Crystal; Space group; Theory; Shear modulus (Hill average) [GPa]; Young's modulus (Hill average) [GPa]; Highest zone-centre vibration of the computed cell [cm⁻¹]; Energy of mixing from GaAlAsSb and GaInAsSb in the P2/m structure [meV/atom]; Poisson's ratio (Hill average); Vickers hardness (empirical estimate) [GPa]
Ga4AlIn3As4Sb4; Cm, no. 8; PET-OMAD-S (machine-learned potential); 20.05; 52.50; 325.6; 0.688; 0.309; 3.027